Calculations on Sc₄SnSe₃ (I4/mmm) with r²SCAN+rVV10 yield a modulus of rigidity of 50 GPa and a Young's modulus of elasticity of 126 GPa.
With r²SCAN, we obtain for KMnS₂ (I4̄m2) a modulus of rigidity of 18 GPa and a Young's modulus of elasticity of 46 GPa.
Calculations on Ta₆NiPd (Pm3̄) with r²SCAN yield a net magnetization of 0.00 μB per atom.
With r²SCAN, we obtain for CrCo₄GeB₂ (I4/mcm) a largest site-resolved magnetic moment of 2.03 μ_B, a μ_0M_s of 0.00 T, an absolute value of the spin polarization at E_F of 0.00 % and an energy gain of the FM state over the most stable alternative spin configuration of -4.2 meV per magnetic atom.
Calculations on a (0001) slab of LiSn₂Te₃ (R3̄m) with r²SCAN+rVV10 yield an E_surf of 0.18 J m⁻².
In experiments on WAl12 (Im-3), the density is 3.869 g/cm³ (X-ray). Calculations on WAl₁₂ (Im3̄) with r²SCAN yield a crystallographic density D_x of 3.93 g/cm^3, a ΔE vs. competing phases of 17 meV/atom, an energy of cohesion of 3.99 eV per atom and an electronic DOS g(E_F) of 0.27 per eV per atom.
With r²SCAN, we obtain for a (110) slab of Mg₃B₂N₄ (Ccce) an E_surf of 0.98 J m⁻².
Calculations on a (010) slab of Zr₅In₇Ga₅Sn₃ (Cccm) with r²SCAN yield an E_surf of 1.02 J m⁻².
Calculations on Fe₁₀GaB₃ (Fm3̄m) with r²SCAN yield an atomic volume of 10.7 Å^3/atom.
With r²SCAN+rVV10, we obtain for a (001) slab of CuAu-ordered CuAlS₂ an energy of adsorption of H₂O using the density functional chosen for this attempt of -0.56 eV.
Calculations on Ag₄₇S₂₄I (P2/m) with r²SCANh yield a theoretical band gap of 2.13 eV.
Calculations on KBaScMoO₆ (F4̄3m) with HSEsol yield a net magnetization of 0.00 μB per atom.
With r²SCAN+rVV10, we obtain for InN (P4/nmm) a net magnetization of 0.00 μB per atom.
Calculations on Y₂Zr₄C₃N₃ (P3̄m1) with r²SCAN yield a crystallographic density D_x of 6.42 g/cm^3, a ΔE vs. competing phases of 3 meV/atom, an energy of cohesion of 7.19 eV per atom and an electronic DOS g(E_F) of 0.13 per eV per atom.
Calculations on LiSr₂(SO₄)₂(OH) (P3₁) with r²SCAN yield a net magnetization of 0.00 μB per atom.
When BaBi2O6 (P-31m) is measured, the optical gap is 1.93 eV (diffuse reflectance). With r²SCAN+rVV10, we obtain for BaBi₂O₆ (P3̄1m) a theoretical band gap of 1.91 eV.
Calculations on Na₂Sn₃O₇ (P1̄) with r²SCAN yield a crystallographic density D_x of 5.04 g/cm^3, a ΔE vs. competing phases of 58 meV/atom and an energy of cohesion of 4.49 eV per atom.
With r²SCAN, we obtain for ZrFeGe2 (Pbam) a net magnetization of 0.00 μB per atom.
Calculations on GdRhTiO5 (Pbam) with r²SCAN+U yield an atomic volume of 11.9 Å^3/atom.
Calculations on Ni₃Co₅Te₁₆ (P2/m) with r²SCAN (remark: the magnetic order is undecided) yield a largest site-resolved magnetic moment of 0.52 μ_B, a μ_0M_s of 0.03 T, an absolute value of the spin polarization at E_F of 5 % and an energy gain of the FM state over the most stable alternative spin configuration of 3.3 meV per magnetic atom.
Calculations on Zr₁₃Pd₁₀Cu₃Sn₁₃ (P1) with r²SCAN yield an atomic volume of 21.1 Å^3/atom.
With r²SCAN, we obtain for KTaAs₂ (R3̄m) a bulk modulus of 56 GPa.
Calculations on a (001) slab of Cs₂ThCl₄F₂ (C2/m) with r²SCAN+rVV10 yield an E_surf of 0.21 J m⁻².
Calculations on LaSF (P4/nmm) with r²SCAN yield a net magnetization of 0.00 μB per atom.
Calculations on Zn4Be3H4Te5 (P1) with r²SCAN+rVV10 yield an atomic volume of 20.0 Å^3/atom.
In the lab, WTe2 (orthorhombic, Pmn21) shows a density of 9.43 g/cm³ (298 K). With r²SCAN+rVV10, we obtain for 1T'-WTe₂ (P2₁/m) a crystallographic density D_x of 9.18 g/cm^3, a ΔE vs. competing phases of -70 meV/atom, an energy of cohesion of 4.55 eV per atom and an electronic DOS g(E_F) of 0.13 per eV per atom.
Calculations on interstitial Cl in BeAl2O4 (Fd-3m) with r²SCAN, against HSE06's band edges yield a donor transition level below the conduction band minimum of 3.70 eV, an acceptor ionisation energy (E_A − E_V) of 5.60 eV and a trap depth of the deepest defect level, relative to the nearest band edge of 3.70 eV.
Calculations on Sc2ZrTaReOs3 (Pmm2) with r²SCAN yield a crystallographic density D_x of 14.00 g/cm^3, a ΔE vs. competing phases of 97 meV/atom, an energy of cohesion of 7.16 eV per atom and an electronic DOS g(E_F) of 0.69 per eV per atom.
With r²SCAN+rVV10, we obtain for Li₂₉MgZnO(CN₂)₁₅(NH₂) (Cm) a bulk modulus of 51 GPa.
With r²SCAN, we obtain for Co4NiPt (C2) a net magnetization of 1.40 μB per atom.
With r²SCAN+U+rVV10, we obtain for Fe₅O₆ (P1) a formation energy per atom of -1.50 eV per atom.
With r²SCAN, we obtain for a (101̄0) slab of BaMg₂N₂ (P3̄m1) an E_surf of 0.78 J m⁻².